First-principles data

compound & space group & system & theory & remark & result \\
\hline
HfZrTiTeO₅ & P1 & - & r²SCAN+D3(BJ) & without LO-TO splitting & top optical phonon 661 cm⁻¹ \\
Hg₄Se₃Te & R3m & -2.4% biaxial strain in the (11-20) plane & Stillinger-Weber (force field) & - & volume 29 Å³ per atom \\
Cs₂CaMnBr₆ & P-3m1 & - & MGGAC & - & largest spin moment on one atom 4.581 μB \\
CdAg & I41/amd & - & r²SCAN+SOC & doubtful & mean Fermi velocity 13.41 10⁵ m/s \\